r2SCAN+rVV10 predicts that HgCdSeS [Cc, #9] has a bulk modulus of 58 GPa.
evGW0 from r2SCAN predicts that Zn4O3S [I-42m] has a lowest direct quasiparticle bandgap at the evGW₀ level of 2.89 eV.
rev-vdW-DF2 predicts that PdThTe$_{2}$ [P3m1, #156] has a magnetization M of 0.0 μB per atom.
r2SCAN gives MoSi2-type FeAl$_{2}$ (nonmagnetic calculation) a bulk modulus of 164 GPa.
derived from G0W0 from HSE06 predicts that Cd$_{5}$OS$_{4}$ [P2$_{1}$, #4] (start: HSE06) has a G0W0 correction to the HSE06 band gap of 0.51 eV.
diffusion Monte Carlo on cohesion (with LDA's fixed nodes) gives KNa$_{2}$BO$_{3}$ [Pmmn, #59] a DMC cohesive energy of 4.68 eV per atom.
a photovoltaic cell's simulation (drift-diffusion, with HSE06's gap and AMSET on r2SCAN's bands) gives ScInS$_{3}$ [Cmc2$_{1}$, #36] a power conversion efficiency under 405 nm laser illumination of 43.4 %, a fill factor under 405 nm laser illumination of 78 %, a J$_{sc}$/P$_{in}$ (405 nm laser) of 275 mA/W and an open-circuit voltage (V$_{OC}$) at a laser wavelength of 405 nm of 2.04 V.
r2SCAN predicts that Sr$_{6}$P$_{3}$N [R$\bar{3}$, #148] has an atomic volume of 32 A^3/atom.